Simulation summary

| crystal | symmetry | functional | computed band gap [eV] |
|---|---|---|---|
| CsAg3Cl4 | Cmmm | HSE06 hybrid DFT | 2.27 |
| 3R-zirconium dichloride | - | GW (G0W0 from r²SCAN) | 1.53 |
| Ag2MnFe2(PO4)3 | C2/c | HSE06 hybrid DFT | 1.11 |
| La2CuPdO6 | P21/c | HSE06 hybrid DFT | 1.01 |